Simulation summary

GGA-PBEsol run on MgAl2O4 spinel (No. 227), Mo substituting for Al, 1 in 16 finished: net spin moment of the cell = 3 μB
PBE0 run on Cd2HgS2Te (I-4m2), Au substituting for Cd, 1 in 10 finished: net spin moment of the cell = 1 μB, largest spin moment on one atom = 0.201 μB
HSE run on Zn6Se5Te (P31m), neutral Zn vacancy (site 2 of 3), 36-atom cell (remark: doubtful: a missing or small moment may come from starting with too little spin, or none) finished: net spin moment of the cell = 0.000 μB, largest spin moment on one atom = 0.002 μB
vdW-DF2 run on BaB2HfO6 (No. 148), Bi substituting for Hf, 1 in 4 finished: net spin moment of the cell = 0.999 μB, largest spin moment on one atom = 0.158 μB
DFT-LDA run on α-PbO2-type TiO2, Re substituting for Ti, 1 in 8 finished: net spin moment of the cell = 3 μB, largest spin moment on one atom = 1.953 μB
DFT-LDA run on Cd2Zn2S3Se (Fmm2), As substituting for S (site 2 of 2), 1 in 12 (remark: doubtful: the moment doesn't fit the electron count, so bands are partly filled on this k-mesh) finished: net spin moment of the cell = 0.896 μB, largest spin moment on one atom = 0.466 μB
GGA-PBEsol run on Sc4InAlN6 (No. 156), Hg substituting for In, 1 in 4 (remark: doubtful) finished: net spin moment of the cell = 0.306 μB, largest spin moment on one atom = 0.034 μB
r²SCAN run on ilmenite-type CuVO3 (R-3), Y substituting for V, 1 in 8 finished: net spin moment of the cell = 2 μB, largest spin moment on one atom = 0.411 μB
r²SCAN run on CsLiFeS2 (No. 67), As substituting for S, 1 in 12 finished: net spin moment of the cell = 23 μB, largest spin moment on one atom = 3.396 μB
vdW-DF2 run on Cs2NpBr6 (Fm-3m), Cl substituting for Br, 1 in 24 (remark: not the ground state) finished: net spin moment of the cell = 12 μB, largest spin moment on one atom = 3.208 μB
r2SCAN+rVV10 run on Ca4IrO6 (No. 167), vanadium substituting for Ir, 1 in 4 finished: net spin moment of the cell = 2 μB, largest spin moment on one atom = 0.442 μB
GGA-PBEsol run on hexagonal LiO (P63/mmc), Pb substituting for Li (site 1 of 2), 1 in 36 finished: net spin moment of the cell = 1 μB, largest spin moment on one atom = 0.069 μB
optB88-vdW run on Mg2CdSe3 (No. 9), As substituting for Se (site 3 of 3), 16.7% As (remark: doubtful) finished: net spin moment of the cell = 0.366 μB, largest spin moment on one atom = 0.101 μB
GGA-PBEsol run on ZnSnSb2 (No. 122), vanadium substituting for Sn, 1 in 8 (remark: doubtful: the moment doesn't fit the electron count, so bands are partly filled on this k-mesh) finished: net spin moment of the cell = 1.497 μB, largest spin moment on one atom = 1.667 μB
optB86b-vdW run on Al3B5N5P3 (No. 1), neutral P vacancy (next to 4 B), 32-atom cell finished: net spin moment of the cell = 1.001 μB, largest spin moment on one atom = 0.233 μB
HSE run on K5PdO2Br (No. 123), Ca substituting for K (10-fold site), 1 in 20 (remark: doubtful) finished: net spin moment of the cell = 0.500 μB, largest spin moment on one atom = 0.023 μB
r²SCAN run on CsGdZnTe3 (Cmcm), neutral Gd vacancy, 36-atom cell (remark: doubtful) finished: net spin moment of the cell = 36.75 μB, largest spin moment on one atom = 7.050 μB
GGA-PBEsol run on KIO2F2 (Pca21), Zr substituting for I, 1 in 4 finished: net spin moment of the cell = 1 μB, largest spin moment on one atom = 0.175 μB
r²SCAN run on MgTiF6 (No. 163), Bi substituting for Ti, 1 in 6 finished: net spin moment of the cell = 1 μB, largest spin moment on one atom = 0.244 μB
GGA-PBEsol run on tetragonal AgInSe2, Cr substituting for In, 1 in 8 finished: net spin moment of the cell = 2.926 μB, largest spin moment on one atom = 2.802 μB
DFT-LDA run on Ga2Al2As3Sb (No. 8), neutral Ga vacancy (site 1 of 4), 48-atom cell (remark: doubtful: the moment doesn't fit the electron count, so bands are partly filled on this k-mesh) finished: net spin moment of the cell = 0.593 μB, largest spin moment on one atom = 0.071 μB
mBJ run on LiF, neutral Li interstitial, 32-atom cell finished: net spin moment of the cell = 1 μB, largest spin moment on one atom = 0.079 μB
r2SCAN+D3(BJ)-ATM run on LuH2O2Cl (No. 62), P substituting for O (site 1 of 2), 1 in 16 finished: net spin moment of the cell = 1 μB
r2SCAN+rVV10 run on Al4NP3 (R3m), Si substituting for P (site 3 of 3), 1 in 12 (remark: doubtful: the moment doesn't fit the electron count, so bands are partly filled on this k-mesh) finished: net spin moment of the cell = 0.556 μB, largest spin moment on one atom = 0.152 μB